Simulation summary

alpha-cristobalite beryllium difluoride (001), 6.6 Å film | TPSS | ionization potential: 9.46 eV
RuPdGeSi in Pmn21, (010) surface, 11.3 Å film | rev-vdW-DF2 (remark: doubtful) | work function: 4.90 eV
monoclinic ordered CoPTe0.75Se0.25 in Pc | HSE06 | density: 7.023 g/cm³ | mean distance to the nearest neighbour: 2.302 Å | lattice constant a: 5.750 Å | lattice constant b: 5.857 Å | lattice constant c: 11.53 Å | β of the conventional cell: 90.20 °
trigonal Pt2Ni2Cu2Al9 in P-3m1, point defect Va_Ni×, 45-atom cell | r2SCAN | density of states within about 0.4 eV of the Fermi level: 0.218 states/eV per atom
orthorhombic TaPd2 (010) in Immm, 5.8 Å film | HSE06 (remark: doubtful: it includes the strain energy of another functional's geometry) | surface energy: 2.63 J/m²
Ga6AlAsSb6 in R3m, neutral O interstitial, 42-atom cell | HSE06 | density of states within about 0.4 eV of the Fermi level: 0.103 states/eV per atom
MgZn2SSe2 in I-4m2, (100) surface, 7.9 Å film | HSE03 | electron affinity: 3.42 eV
orthorhombic Cs3RbOBr2 in Immm | HSE06 | energy of formation: -1.53 eV per atom
tetragonal V3Mo2Rh (110) in P4/mmm, 4.3 Å film | r2SCAN | work function: 4.53 eV
InGa2Al2N5 in Imm2, neutral O interstitial, 30-atom cell, from the pure elements | r2SCAN | defect formation energy: 1.22 eV
cubic AuBi (110) in Fm-3m, 6.2 Å film | HISS+SOC | theoretical band gap: 0.00 eV
monoclinic Sc3Te2Se2 in C2/m | HSE06 | theoretical band gap: 0.00 eV